Simulation summary

BLYP predicts that ZrTiO4 (P2/c) (-1% biaxial strain in the (010) plane) (remark: doubtful: it includes the strain energy of another functional's geometry) has a strain energy of 7.787 meV per atom.